DFT results

amorphous InGaZnO4, O atom (bonded to 3 In and 1 Zn; 3.51 Å from the defect) at interstitial H (charge -1; as a hydroxyl; nearest metals In at 2.6 Å, Zn at 2.6 Å, Ga at 2.7 Å, In at 2.7 Å and In at 2.7 Å) by HSE06 on r²SCAN geometries (remark: such values missed their lab check; a learned potential made the glass; metals trap two of the electrons, and in HSE06 such forms are almost never as stable as charge +1) -> ¹⁷O quadrupole coupling constant (C_Q) -2.79 MHz